Calculated properties

| Crystal | Symmetry | Method | Result |
|---|---|---|---|
| Po2Se | P6_3mc | r²SCAN+rVV10 | Bader partial charge averaged over Po sites 0.32 e; Bader partial charge averaged over Se sites -0.64 e |
| LiRuAs | P4/nmm | r²SCAN | Bader partial charge averaged over Li sites 0.88 e; Bader partial charge averaged over Ru sites -0.29 e; Bader partial charge averaged over As sites -0.58 e |
| NiPd2F8 | C2/m | r²SCAN+U | Bader partial charge averaged over Ni sites 1.56 e; Bader partial charge averaged over Pd sites 1.62 e; Bader partial charge averaged over F sites -0.60 e |
| Zr3Ti2Ir3 | P63/mcm | r²SCAN | Bader partial charge averaged over Zr sites 1.39 e; Bader partial charge averaged over Ti sites 1.34 e; Bader partial charge averaged over Ir sites -2.28 e |
| C10H16Cl2N4O8 | P-1 | r²SCAN+rVV10 | Bader partial charge averaged over C sites 0.45 e; Bader partial charge averaged over H sites 0.17 e; Bader partial charge averaged over O sites -1.05 e; Bader partial charge averaged over N sites -1.34 e; Bader partial charge averaged over Cl sites 3.30 e |
| Pd12In3Al | P4/mmm | r²SCAN | Bader partial charge averaged over Pd sites -0.36 e; Bader partial charge averaged over In sites 0.85 e; Bader partial charge averaged over Al sites 1.77 e |
| SrPt4Sb6 | C2/c | r²SCAN | Bader partial charge averaged over Sr sites 1.53 e; Bader partial charge averaged over Pt sites -0.96 e; Bader partial charge averaged over Sb sites 0.38 e |
| C2H12CuN8O8 | C2/c | r²SCAN+rVV10 | Bader partial charge averaged over Cu sites 1.11 e; Bader partial charge averaged over C sites 0.88 e; Bader partial charge averaged over O sites -0.55 e; Bader partial charge averaged over N sites -0.46 e; Bader partial charge averaged over H sites 0.44 e |
| Sc4Ni3Au | R-3m | r²SCAN | Bader partial charge averaged over Sc sites 1.53 e; Bader partial charge averaged over Ni sites -1.42 e; Bader partial charge averaged over Au sites -1.87 e |
| Ho3Si3O10F | P2_1/c | r²SCAN | Bader partial charge averaged over Ho sites 2.30 e; Bader partial charge averaged over Si sites 3.32 e; Bader partial charge averaged over O sites -1.60 e; Bader partial charge averaged over F sites -0.81 e |
| CsDy2Ag3Te5 | Cmcm | r²SCAN+rVV10 | Bader partial charge averaged over Cs sites 0.77 e; Bader partial charge averaged over Ag sites 0.12 e; Bader partial charge averaged over Dy sites 1.78 e; Bader partial charge averaged over Te sites -0.94 e |
| Ba2CuGa | R3m | r²SCAN+rVV10 | Bader partial charge averaged over Ba sites 0.80 e; Bader partial charge averaged over Cu sites -0.70 e; Bader partial charge averaged over Ga sites -0.90 e |
| orthorhombic Sm2TiO5 | - | r²SCAN | Bader partial charge averaged over Sm sites 2.22 e; Bader partial charge averaged over Ti sites 2.27 e; Bader partial charge averaged over O sites -1.34 e |
| Mg2Ru5GeSi2 | P4/mbm | r²SCAN | Bader partial charge averaged over Mg sites 1.63 e; Bader partial charge averaged over Ru sites -0.95 e; Bader partial charge averaged over Ge sites 0.19 e; Bader partial charge averaged over Si sites 0.65 e |
| LaCu2Ge2 | P4/nmm | r²SCAN | Bader partial charge averaged over La sites 1.54 e; Bader partial charge averaged over Cu sites -0.26 e; Bader partial charge averaged over Ge sites -0.51 e |
| Sc2MgCu2Au2Al | P-4m2 | r²SCAN | Bader partial charge averaged over Sc sites 1.59 e; Bader partial charge averaged over Mg sites 1.57 e; Bader partial charge averaged over Cu sites -0.88 e; Bader partial charge averaged over Au sites -2.11 e; Bader partial charge averaged over Al sites 1.22 e |